Relaxed structures from a DFT study of O2 adsorbed on Ir(111) precovered with 7.8 CO per nm²

They can include metastable forms and reference structures, such as a clean host or a free molecule. Learned potentials proposed many of the starting structures, and made any amorphous part.

A slab (C8Ir96O10), relaxed in rev-vdW-DF2 with the first 64 atoms held:
114
Lattice="10.9144 0 0 -5.4572 9.4522 0 0 0 27.5" pbc="T T F"
Ir 1.364 0.788 6
Ir 4.093 0.788 6
Ir 6.822 0.788 6
Ir 9.55 0.788 6
Ir 0 3.151 6
Ir 2.729 3.151 6
Ir 5.457 3.151 6
Ir 8.186 3.151 6
Ir -1.364 5.514 6
Ir 1.364 5.514 6
Ir 4.093 5.514 6
Ir 6.822 5.514 6
Ir -2.729 7.877 6
Ir 0 7.877 6
Ir 2.729 7.877 6
Ir 5.457 7.877 6
Ir 0 0 8.228
Ir 2.729 0 8.228
Ir 5.457 0 8.228
Ir 8.186 0 8.228
Ir -1.364 2.363 8.228
Ir 1.364 2.363 8.228
Ir 4.093 2.363 8.228
Ir 6.822 2.363 8.228
Ir -2.729 4.726 8.228
Ir 0 4.726 8.228
Ir 2.729 4.726 8.228
Ir 5.457 4.726 8.228
Ir -4.093 7.089 8.228
Ir -1.364 7.089 8.228
Ir 1.364 7.089 8.228
Ir 4.093 7.089 8.228
Ir 0 1.575 10.456
Ir 2.729 1.575 10.456
Ir 5.457 1.575 10.456
Ir 8.186 1.575 10.456
Ir -1.364 3.938 10.456
Ir 1.364 3.938 10.456
Ir 4.093 3.938 10.456
Ir 6.822 3.938 10.456
Ir -2.729 6.301 10.456
Ir 0 6.301 10.456
Ir 2.729 6.301 10.456
Ir 5.457 6.301 10.456
Ir -4.093 8.665 10.456
Ir -1.364 8.665 10.456
Ir 1.364 8.665 10.456
Ir 4.093 8.665 10.456
Ir 1.364 0.788 12.684
Ir 4.093 0.788 12.684
Ir 6.822 0.788 12.684
Ir 9.55 0.788 12.684
Ir 0 3.151 12.684
Ir 2.729 3.151 12.684
Ir 5.457 3.151 12.684
Ir 8.186 3.151 12.684
Ir -1.364 5.514 12.684
Ir 1.364 5.514 12.684
Ir 4.093 5.514 12.684
Ir 6.822 5.514 12.684
Ir -2.729 7.877 12.684
Ir 0 7.877 12.684
Ir 2.729 7.877 12.684
Ir 5.457 7.877 12.684
Ir -1.344 2.37 14.878
Ir 1.391 2.373 14.909
Ir 4.076 2.37 14.904
Ir 6.819 2.354 14.862
Ir -2.704 4.742 14.896
Ir 0.018 4.738 14.933
Ir 2.729 4.72 14.949
Ir 5.468 4.715 14.922
Ir -1.359 7.075 14.905
Ir 1.378 7.085 14.944
Ir 4.083 7.09 14.912
Ir 6.817 7.077 14.884
Ir -2.718 9.45 14.887
Ir 0.006 9.435 14.883
Ir 2.738 9.444 14.95
Ir 5.456 9.45 14.882
Ir 0.009 1.556 17.023
Ir 5.449 1.558 17.026
Ir 5.468 6.299 17.041
Ir -4.088 8.658 17.027
Ir -1.37 8.658 17.028
Ir 8.159 1.603 17.068
Ir -1.371 3.914 17.083
Ir 6.838 3.89 17.073
Ir 2.76 6.303 17.243
Ir 2.736 1.51 17.286
Ir 1.347 3.897 17.278
Ir 4.149 3.915 17.288
Ir -2.783 6.317 17.273
Ir -0.033 6.312 17.261
Ir 1.344 8.712 17.293
Ir 4.148 8.697 17.296
O 7.779 2.891 18.791
O -1.873 3.574 18.997
C 2.802 1.142 19.1
C 1.205 3.709 19.112
C 4.458 3.805 19.11
C -3.123 6.331 19.095
C 2.868 6.334 19.092
C -0.168 6.366 19.105
C 4.438 8.909 19.113
C 1.252 9.034 19.114
O 2.852 0.882 20.225
O 4.671 3.72 20.242
O -3.377 6.345 20.221
O 2.931 6.356 20.245
O 4.631 9.069 20.241
O 1.208 9.267 20.245
O 1.114 3.578 20.256
O -0.256 6.405 20.256

A slab (C8Ir96O10), relaxed in rev-vdW-DF2 with the first 64 atoms held:
114
Lattice="10.9144 0 0 -5.4572 9.4522 0 0 0 27.5" pbc="T T F"
Ir 1.364 0.788 6
Ir 4.093 0.788 6
Ir 6.822 0.788 6
Ir 9.55 0.788 6
Ir 0 3.151 6
Ir 2.729 3.151 6
Ir 5.457 3.151 6
Ir 8.186 3.151 6
Ir -1.364 5.514 6
Ir 1.364 5.514 6
Ir 4.093 5.514 6
Ir 6.822 5.514 6
Ir -2.729 7.877 6
Ir 0 7.877 6
Ir 2.729 7.877 6
Ir 5.457 7.877 6
Ir 0 0 8.228
Ir 2.729 0 8.228
Ir 5.457 0 8.228
Ir 8.186 0 8.228
Ir -1.364 2.363 8.228
Ir 1.364 2.363 8.228
Ir 4.093 2.363 8.228
Ir 6.822 2.363 8.228
Ir -2.729 4.726 8.228
Ir 0 4.726 8.228
Ir 2.729 4.726 8.228
Ir 5.457 4.726 8.228
Ir -4.093 7.089 8.228
Ir -1.364 7.089 8.228
Ir 1.364 7.089 8.228
Ir 4.093 7.089 8.228
Ir 0 1.575 10.456
Ir 2.729 1.575 10.456
Ir 5.457 1.575 10.456
Ir 8.186 1.575 10.456
Ir -1.364 3.938 10.456
Ir 1.364 3.938 10.456
Ir 4.093 3.938 10.456
Ir 6.822 3.938 10.456
Ir -2.729 6.301 10.456
Ir 0 6.301 10.456
Ir 2.729 6.301 10.456
Ir 5.457 6.301 10.456
Ir -4.093 8.665 10.456
Ir -1.364 8.665 10.456
Ir 1.364 8.665 10.456
Ir 4.093 8.665 10.456
Ir 1.364 0.788 12.684
Ir 4.093 0.788 12.684
Ir 6.822 0.788 12.684
Ir 9.55 0.788 12.684
Ir 0 3.151 12.684
Ir 2.729 3.151 12.684
Ir 5.457 3.151 12.684
Ir 8.186 3.151 12.684
Ir -1.364 5.514 12.684
Ir 1.364 5.514 12.684
Ir 4.093 5.514 12.684
Ir 6.822 5.514 12.684
Ir -2.729 7.877 12.684
Ir 0 7.877 12.684
Ir 2.729 7.877 12.684
Ir 5.457 7.877 12.684
Ir -1.364 2.367 14.875
Ir 1.368 2.352 14.879
Ir 6.808 2.362 14.878
Ir -2.708 4.735 14.899
Ir 2.708 4.706 14.911
Ir 5.462 4.724 14.88
Ir -4.072 7.104 14.906
Ir 1.344 7.079 14.89
Ir 4.101 7.096 14.886
Ir 2.721 9.441 14.883
Ir 5.453 9.435 14.898
Ir -0.013 9.45 14.904
Ir 2.741 0.004 14.952
Ir 4.09 2.348 14.961
Ir -0.002 4.722 14.953
Ir -1.371 7.08 14.961
Ir -0.046 1.546 17.008
Ir 8.196 1.566 17.024
Ir 6.84 3.934 17.021
Ir 2.746 6.309 17.029
Ir 5.459 6.31 17.029
Ir 1.379 8.654 17.029
Ir 2.723 1.617 17.145
Ir 1.413 3.892 17.138
Ir 5.52 1.589 17.294
Ir -1.36 3.872 17.268
Ir 4.152 3.997 17.251
Ir -2.753 6.272 17.273
Ir 0.058 6.288 17.281
Ir -4.12 8.686 17.262
Ir -1.335 8.67 17.256
Ir 4.049 8.65 17.304
O 2.328 2.087 19.033
O 1.588 3.295 19.029
C 5.863 1.679 19.11
C -1.384 3.529 19.092
C 4.221 4.278 19.086
C -2.967 6.101 19.103
C 0.353 6.185 19.108
C 3.709 8.634 19.122
C -1.279 8.726 19.105
C -4.251 8.841 19.103
O 6.1 1.762 20.238
O -1.396 3.297 20.223
O 4.288 4.474 20.221
O -3.102 5.989 20.245
O 0.544 6.095 20.243
O 3.46 8.623 20.25
O -4.34 8.946 20.249
O -1.248 8.749 20.259

A slab (C8Ir96O10), relaxed in rev-vdW-DF2 with the first 64 atoms held:
114
Lattice="10.9144 0 0 -5.4572 9.4522 0 0 0 27.5" pbc="T T F"
Ir 1.364 0.788 6
Ir 4.093 0.788 6
Ir 6.822 0.788 6
Ir 9.55 0.788 6
Ir 0 3.151 6
Ir 2.729 3.151 6
Ir 5.457 3.151 6
Ir 8.186 3.151 6
Ir -1.364 5.514 6
Ir 1.364 5.514 6
Ir 4.093 5.514 6
Ir 6.822 5.514 6
Ir -2.729 7.877 6
Ir 0 7.877 6
Ir 2.729 7.877 6
Ir 5.457 7.877 6
Ir 0 0 8.228
Ir 2.729 0 8.228
Ir 5.457 0 8.228
Ir 8.186 0 8.228
Ir -1.364 2.363 8.228
Ir 1.364 2.363 8.228
Ir 4.093 2.363 8.228
Ir 6.822 2.363 8.228
Ir -2.729 4.726 8.228
Ir 0 4.726 8.228
Ir 2.729 4.726 8.228
Ir 5.457 4.726 8.228
Ir -4.093 7.089 8.228
Ir -1.364 7.089 8.228
Ir 1.364 7.089 8.228
Ir 4.093 7.089 8.228
Ir 0 1.575 10.456
Ir 2.729 1.575 10.456
Ir 5.457 1.575 10.456
Ir 8.186 1.575 10.456
Ir -1.364 3.938 10.456
Ir 1.364 3.938 10.456
Ir 4.093 3.938 10.456
Ir 6.822 3.938 10.456
Ir -2.729 6.301 10.456
Ir 0 6.301 10.456
Ir 2.729 6.301 10.456
Ir 5.457 6.301 10.456
Ir -4.093 8.665 10.456
Ir -1.364 8.665 10.456
Ir 1.364 8.665 10.456
Ir 4.093 8.665 10.456
Ir 1.364 0.788 12.684
Ir 4.093 0.788 12.684
Ir 6.822 0.788 12.684
Ir 9.55 0.788 12.684
Ir 0 3.151 12.684
Ir 2.729 3.151 12.684
Ir 5.457 3.151 12.684
Ir 8.186 3.151 12.684
Ir -1.364 5.514 12.684
Ir 1.364 5.514 12.684
Ir 4.093 5.514 12.684
Ir 6.822 5.514 12.684
Ir -2.729 7.877 12.684
Ir 0 7.877 12.684
Ir 2.729 7.877 12.684
Ir 5.457 7.877 12.684
Ir 1.365 2.366 14.875
Ir 4.096 2.351 14.879
Ir 9.537 2.361 14.878
Ir -2.724 4.724 14.88
Ir 0.02 4.734 14.898
Ir 5.437 4.706 14.911
Ir -4.085 7.095 14.887
Ir -1.344 7.103 14.906
Ir 4.073 7.079 14.89
Ir -2.733 9.435 14.897
Ir 2.716 9.45 14.904
Ir 5.449 9.441 14.883
Ir 5.469 0.003 14.951
Ir 6.818 2.348 14.961
Ir 2.726 4.722 14.952
Ir 1.358 7.079 14.96
Ir 2.682 1.544 17.008
Ir 0.01 1.565 17.024
Ir -1.346 3.933 17.021
Ir -2.727 6.309 17.03
Ir 5.474 6.308 17.029
Ir 4.107 8.653 17.029
Ir 5.452 1.616 17.144
Ir 4.142 3.891 17.137
Ir 8.249 1.588 17.293
Ir 1.369 3.871 17.268
Ir 6.881 3.995 17.252
Ir -0.024 6.271 17.273
Ir 2.786 6.288 17.282
Ir -4.138 8.649 17.304
Ir -1.392 8.685 17.263
Ir 1.393 8.669 17.256
O 5.056 2.087 19.034
O 4.316 3.294 19.029
C 8.598 1.675 19.109
C 1.343 3.532 19.092
C 6.953 4.274 19.086
C -0.244 6.102 19.102
C 3.082 6.19 19.108
C -4.479 8.633 19.121
C 1.446 8.728 19.104
C -1.525 8.841 19.104
O 8.841 1.755 20.236
O 1.329 3.302 20.223
O 7.025 4.468 20.221
O -0.384 5.99 20.244
O 3.276 6.104 20.243
O -4.731 8.621 20.248
O -1.616 8.949 20.249
O 1.476 8.754 20.258

A slab (C8Ir96O10), relaxed in rev-vdW-DF2 with the first 64 atoms held:
114
Lattice="10.9144 0 0 -5.4572 9.4522 0 0 0 27.5" pbc="T T F"
Ir 1.364 0.788 6
Ir 4.093 0.788 6
Ir 6.822 0.788 6
Ir 9.55 0.788 6
Ir 0 3.151 6
Ir 2.729 3.151 6
Ir 5.457 3.151 6
Ir 8.186 3.151 6
Ir -1.364 5.514 6
Ir 1.364 5.514 6
Ir 4.093 5.514 6
Ir 6.822 5.514 6
Ir -2.729 7.877 6
Ir 0 7.877 6
Ir 2.729 7.877 6
Ir 5.457 7.877 6
Ir 0 0 8.228
Ir 2.729 0 8.228
Ir 5.457 0 8.228
Ir 8.186 0 8.228
Ir -1.364 2.363 8.228
Ir 1.364 2.363 8.228
Ir 4.093 2.363 8.228
Ir 6.822 2.363 8.228
Ir -2.729 4.726 8.228
Ir 0 4.726 8.228
Ir 2.729 4.726 8.228
Ir 5.457 4.726 8.228
Ir -4.093 7.089 8.228
Ir -1.364 7.089 8.228
Ir 1.364 7.089 8.228
Ir 4.093 7.089 8.228
Ir 0 1.575 10.456
Ir 2.729 1.575 10.456
Ir 5.457 1.575 10.456
Ir 8.186 1.575 10.456
Ir -1.364 3.938 10.456
Ir 1.364 3.938 10.456
Ir 4.093 3.938 10.456
Ir 6.822 3.938 10.456
Ir -2.729 6.301 10.456
Ir 0 6.301 10.456
Ir 2.729 6.301 10.456
Ir 5.457 6.301 10.456
Ir -4.093 8.665 10.456
Ir -1.364 8.665 10.456
Ir 1.364 8.665 10.456
Ir 4.093 8.665 10.456
Ir 1.364 0.788 12.684
Ir 4.093 0.788 12.684
Ir 6.822 0.788 12.684
Ir 9.55 0.788 12.684
Ir 0 3.151 12.684
Ir 2.729 3.151 12.684
Ir 5.457 3.151 12.684
Ir 8.186 3.151 12.684
Ir -1.364 5.514 12.684
Ir 1.364 5.514 12.684
Ir 4.093 5.514 12.684
Ir 6.822 5.514 12.684
Ir -2.729 7.877 12.684
Ir 0 7.877 12.684
Ir 2.729 7.877 12.684
Ir 5.457 7.877 12.684
Ir 2.742 0.018 14.893
Ir 5.481 0.009 14.907
Ir 1.345 2.356 14.868
Ir 4.095 2.35 14.907
Ir 6.828 2.359 14.949
Ir 9.525 2.371 14.901
Ir -2.724 4.723 14.947
Ir 0.012 4.716 14.92
Ir 2.717 4.719 14.91
Ir 5.468 4.721 14.866
Ir -4.084 7.075 14.873
Ir -1.355 7.074 14.895
Ir 1.383 7.09 14.914
Ir 4.084 7.091 14.902
Ir 5.435 9.444 14.88
Ir 2.721 9.438 14.958
Ir -0.011 1.542 17.007
Ir 4.134 3.955 17.005
Ir 0.011 6.301 17.044
Ir 5.477 6.301 17.03
Ir -4.067 8.68 17.017
Ir -1.374 8.669 17.029
Ir 2.699 1.579 17.134
Ir 1.411 3.898 17.128
Ir 8.209 1.569 17.247
Ir 5.41 1.578 17.283
Ir -1.305 3.947 17.273
Ir 6.806 3.974 17.276
Ir 2.757 6.252 17.273
Ir -2.714 6.367 17.297
Ir 1.337 8.623 17.283
Ir 4.17 8.643 17.3
O 2.328 2.087 19.02
O 1.704 3.344 19.018
C 5.157 1.55 19.118
C 8.253 1.55 19.098
C -1.086 4.071 19.108
C 6.605 4.179 19.105
C 2.898 5.982 19.103
C -2.671 6.738 19.111
C 1.136 8.396 19.108
C 4.53 8.57 19.113
O -0.948 4.186 20.248
O 6.48 4.322 20.245
O 3.013 5.802 20.236
O -2.636 6.987 20.238
O 1.011 8.235 20.246
O 4.772 8.515 20.242
O 4.999 1.532 20.26
O 8.263 1.533 20.253

A slab (C8Ir96O10), relaxed in rev-vdW-DF2 with the first 64 atoms held:
114
Lattice="10.9144 0 0 -5.4572 9.4522 0 0 0 27.5" pbc="T T F"
Ir 1.364 0.788 6
Ir 4.093 0.788 6
Ir 6.822 0.788 6
Ir 9.55 0.788 6
Ir 0 3.151 6
Ir 2.729 3.151 6
Ir 5.457 3.151 6
Ir 8.186 3.151 6
Ir -1.364 5.514 6
Ir 1.364 5.514 6
Ir 4.093 5.514 6
Ir 6.822 5.514 6
Ir -2.729 7.877 6
Ir 0 7.877 6
Ir 2.729 7.877 6
Ir 5.457 7.877 6
Ir 0 0 8.228
Ir 2.729 0 8.228
Ir 5.457 0 8.228
Ir 8.186 0 8.228
Ir -1.364 2.363 8.228
Ir 1.364 2.363 8.228
Ir 4.093 2.363 8.228
Ir 6.822 2.363 8.228
Ir -2.729 4.726 8.228
Ir 0 4.726 8.228
Ir 2.729 4.726 8.228
Ir 5.457 4.726 8.228
Ir -4.093 7.089 8.228
Ir -1.364 7.089 8.228
Ir 1.364 7.089 8.228
Ir 4.093 7.089 8.228
Ir 0 1.575 10.456
Ir 2.729 1.575 10.456
Ir 5.457 1.575 10.456
Ir 8.186 1.575 10.456
Ir -1.364 3.938 10.456
Ir 1.364 3.938 10.456
Ir 4.093 3.938 10.456
Ir 6.822 3.938 10.456
Ir -2.729 6.301 10.456
Ir 0 6.301 10.456
Ir 2.729 6.301 10.456
Ir 5.457 6.301 10.456
Ir -4.093 8.665 10.456
Ir -1.364 8.665 10.456
Ir 1.364 8.665 10.456
Ir 4.093 8.665 10.456
Ir 1.364 0.788 12.684
Ir 4.093 0.788 12.684
Ir 6.822 0.788 12.684
Ir 9.55 0.788 12.684
Ir 0 3.151 12.684
Ir 2.729 3.151 12.684
Ir 5.457 3.151 12.684
Ir 8.186 3.151 12.684
Ir -1.364 5.514 12.684
Ir 1.364 5.514 12.684
Ir 4.093 5.514 12.684
Ir 6.822 5.514 12.684
Ir -2.729 7.877 12.684
Ir 0 7.877 12.684
Ir 2.729 7.877 12.684
Ir 5.457 7.877 12.684
Ir 2.733 0.008 14.885
Ir -1.346 2.388 14.897
Ir 1.389 2.373 14.914
Ir 4.076 2.373 14.914
Ir 6.813 2.389 14.898
Ir -2.728 4.735 14.87
Ir 0.011 4.73 14.943
Ir 5.454 4.732 14.947
Ir -1.345 7.084 14.875
Ir 6.804 7.083 14.873
Ir 0.016 9.45 14.877
Ir 2.731 9.426 14.878
Ir 5.449 9.448 14.877
Ir 2.733 4.725 14.958
Ir 1.377 7.082 14.955
Ir 4.09 7.082 14.953
Ir 8.199 1.536 17
Ir 0.001 1.558 17.03
Ir 5.476 1.561 17.03
Ir -2.724 6.35 17.006
Ir -4.07 8.657 17.021
Ir -1.368 8.653 17.025
Ir -1.404 3.889 17.136
Ir 6.893 3.888 17.14
Ir 2.736 6.299 17.237
Ir 2.741 1.502 17.293
Ir 1.348 3.896 17.277
Ir 4.132 3.897 17.264
Ir -0.058 6.31 17.271
Ir 5.536 6.307 17.285
Ir 1.335 8.709 17.3
Ir 4.138 8.704 17.292
O -2.005 3.885 19.028
O 7.501 3.894 19.029
C 2.746 1.122 19.105
C 1.142 3.728 19.108
C 4.361 3.723 19.095
C 2.746 6.338 19.09
C -0.379 6.389 19.097
C 5.87 6.392 19.106
C 1.189 9.042 19.115
C 4.294 9.039 19.106
O 2.749 0.855 20.23
O 1.002 3.613 20.248
O 4.518 3.605 20.232
O 2.751 6.368 20.245
O -0.585 6.454 20.231
O 6.086 6.461 20.238
O 1.086 9.259 20.245
O 4.406 9.255 20.236

A slab (C8Ir96O8), relaxed in rev-vdW-DF2 with the first 64 atoms held:
112
Lattice="10.9144 0 0 -5.4572 9.4522 0 0 0 27.5" pbc="T T F"
Ir 1.364 0.788 6
Ir 4.093 0.788 6
Ir 6.822 0.788 6
Ir 9.55 0.788 6
Ir 0 3.151 6
Ir 2.729 3.151 6
Ir 5.457 3.151 6
Ir 8.186 3.151 6
Ir -1.364 5.514 6
Ir 1.364 5.514 6
Ir 4.093 5.514 6
Ir 6.822 5.514 6
Ir -2.729 7.877 6
Ir 0 7.877 6
Ir 2.729 7.877 6
Ir 5.457 7.877 6
Ir 0 0 8.228
Ir 2.729 0 8.228
Ir 5.457 0 8.228
Ir 8.186 0 8.228
Ir -1.364 2.363 8.228
Ir 1.364 2.363 8.228
Ir 4.093 2.363 8.228
Ir 6.822 2.363 8.228
Ir -2.729 4.726 8.228
Ir 0 4.726 8.228
Ir 2.729 4.726 8.228
Ir 5.457 4.726 8.228
Ir -4.093 7.089 8.228
Ir -1.364 7.089 8.228
Ir 1.364 7.089 8.228
Ir 4.093 7.089 8.228
Ir 0 1.575 10.456
Ir 2.729 1.575 10.456
Ir 5.457 1.575 10.456
Ir 8.186 1.575 10.456
Ir -1.364 3.938 10.456
Ir 1.364 3.938 10.456
Ir 4.093 3.938 10.456
Ir 6.822 3.938 10.456
Ir -2.729 6.301 10.456
Ir 0 6.301 10.456
Ir 2.729 6.301 10.456
Ir 5.457 6.301 10.456
Ir -4.093 8.665 10.456
Ir -1.364 8.665 10.456
Ir 1.364 8.665 10.456
Ir 4.093 8.665 10.456
Ir 1.364 0.788 12.684
Ir 4.093 0.788 12.684
Ir 6.822 0.788 12.684
Ir 9.55 0.788 12.684
Ir 0 3.151 12.684
Ir 2.729 3.151 12.684
Ir 5.457 3.151 12.684
Ir 8.186 3.151 12.684
Ir -1.364 5.514 12.684
Ir 1.364 5.514 12.684
Ir 4.093 5.514 12.684
Ir 6.822 5.514 12.684
Ir -2.729 7.877 12.684
Ir 0 7.877 12.684
Ir 2.729 7.877 12.684
Ir 5.457 7.877 12.684
Ir -1.36 2.366 14.883
Ir 1.377 2.352 14.883
Ir 4.112 2.358 14.927
Ir 6.819 2.365 14.886
Ir -2.712 4.733 14.911
Ir -0.016 4.732 14.912
Ir 2.731 4.722 14.884
Ir 5.457 4.722 14.899
Ir -4.077 7.104 14.921
Ir 1.347 7.083 14.89
Ir 4.108 7.1 14.895
Ir -2.715 9.437 14.913
Ir 2.727 9.446 14.887
Ir 5.452 9.437 14.904
Ir -0.006 9.45 14.905
Ir -1.37 7.077 14.963
Ir 0.015 1.579 17.032
Ir 8.203 1.569 17.033
Ir 1.386 3.902 17.046
Ir 6.827 3.933 17.037
Ir 2.75 6.297 17.026
Ir 5.448 6.29 17.046
Ir 1.384 8.654 17.03
Ir 2.716 1.595 17.056
Ir 5.51 1.592 17.285
Ir -1.347 3.876 17.282
Ir 4.083 3.958 17.307
Ir -2.758 6.271 17.284
Ir 0.066 6.276 17.284
Ir -4.108 8.693 17.274
Ir -1.337 8.679 17.252
Ir 4.056 8.655 17.296
C 5.864 1.698 19.098
C -1.327 3.544 19.102
C 3.956 4.129 19.14
C -2.975 6.118 19.112
C 0.384 6.174 19.105
C 3.742 8.631 19.118
C -1.249 8.72 19.099
C -4.207 8.941 19.103
O 6.107 1.792 20.224
O -1.31 3.316 20.235
O 0.593 6.096 20.239
O -4.277 9.115 20.244
O 3.865 4.241 20.287
O -3.113 6.02 20.256
O 3.514 8.613 20.251
O -1.189 8.726 20.253
